Computed values

compound; symmetry; functional; remark; calculated exciton binding energy Eb accounted for in the optical band gap [eV]
LiIn₅Se₈ (lithium indium selenide); F4̄3m; the Wannier-Mott model (on r²SCAN's masses and permittivity); by the Wannier-Mott model; 0.01
CdPdSn₂O₆ (cadmium palladium tin oxide); Cmmm; the Wannier-Mott model (on r²SCAN's masses and permittivity); by the Wannier-Mott model; 0.13
KTmZrSe₄ (potassium thulium zirconium selenide); Pnma; the Wannier-Mott model (on r²SCAN's masses and permittivity); "by the Wannier-Mott model; 4f levels left out"; 0.08
Ag₂CdSiTeS₃; Cm; the Wannier-Mott model (on r²SCAN's masses and permittivity); by the Wannier-Mott model; 0.04
ZnSnP2; P-4m2; the Wannier-Mott model (on r²SCAN's masses and permittivity); by the Wannier-Mott model; 0.01
MgZn₄S₅ (magnesium zinc sulfide); Pmn2₁; the Wannier-Mott model (on r²SCAN's masses and permittivity); by the Wannier-Mott model; 0.08